DFT results

Crystal & Space group & System & Method & Remark & O 1s XPS chemical shift vs. the equivalent site in the defect-free crystal [eV] & O 1s XPS chemical shift vs. the mean of all oxygen sites in the defect-free crystal [eV] \\
\hline
InGaZnO$_{4}$ (IGZO) & #10 & vacancy on the Ga sublattice complexed with the H interstitial, Ga and Zn ordered in rows, charge -2, atom: O with 1 H at 0.99 Å, 2 Zn at 2.01 Å and 1 Ga at 2.14 Å, 1.0 Å from the defect & HSE06 ΔSCF on r2SCAN geometries & such values missed their lab check & 0.67 & 0.73 \\